Calculated properties

| compound | symmetry | functional | calculated energy gap [eV] |
|---|---|---|---|
| Be2Ge3O8 | C2/m | HSE | 4.1 |